DFT results

hybrid DFT (HSE06) gives the sodium indium chloride NaIn2Cl3 (#71) a calculated smallest direct gap of 2.089 eV.

DFT (PBEsol) predicts that Ba2AgAuO4 (C2/m) has a hole mass (harmonic mean over directions) of 1.303 m_e, a shear modulus (Hill average) of 26.09 GPa, a Young's modulus (Hill average) of 70.65 GPa, a highest zone-centre vibration of the computed cell of 557.8 cm⁻¹, a Poisson's ratio (Hill average) of 0.354 and a longitudinal speed of sound in a polycrystal of 3.888 km/s.

DFT (r2SCAN) gives the lithium cobalt phosphide LiCo2P2 (#139) (remark: without LO-TO splitting) a highest zone-center phonon frequency of 502 cm⁻¹.

DFT (r2SCAN) predicts that the nickel gallium germanide Ni4GaGe3 (#229) has a formation energy of -0.06 eV per atom.

HSE06+D3(BJ) predicts that Nb4C2SeSTe2 (#8) has a volume of 16.7 Å³ per atom.

DFT (r2SCAN) gives silica (SiO2) (#72) (-2.4% axial strain in the [100] direction) a static dielectric constant of 4.5. Experimentally, unstrained SiO2 (phase not stated) has a static permittivity of 3.9.

DFT (PBEsol) gives Cu2Y2Zn2As3P (#8) (+2% isotropic strain within the (001) plane) a lowest optical phonon at the zone centre (negative if imaginary) of 60.29 cm⁻¹.

r2SCAN+D4 predicts that Be2CdZn2S5 (R3m) (+2% biaxial strain in the (11-20) plane) has a calculated smallest direct gap of 2.366 eV.

hybrid DFT (HSE06) predicts that Lu2AuCuGe2 (P3m1) has a density of states within about 0.2 eV of the Fermi level of 0.097 states/eV per atom.

PET-OMAD-S (machine-learned potential) gives the tantalum hafnium aluminum boride TaHf2AlB8 (#191) a shear modulus (Hill average) of 121.5 GPa, a Young's modulus (Hill average) of 309.4 GPa, an elastic constant C11 of 553.0 GPa, an elastic constant C12 of 72.73 GPa, an elastic constant C13 of 104.7 GPa and an elastic constant C33 of 395.5 GPa.

DFT (PBEsol) predicts that Ru2CaGeAs (#107) (remark: without LO-TO splitting) has a highest zone-center phonon frequency of 287 cm⁻¹.

DFT (PBEsol) gives GaAl2As3 (C2221) a hole mass (harmonic mean over directions) of 0.184 m_e, a shear modulus (Hill average) of 40.59 GPa, a Young's modulus (Hill average) of 102.3 GPa, a Poisson's ratio (Hill average) of 0.261 and a Vickers hardness (empirical estimate) of 6.129 GPa.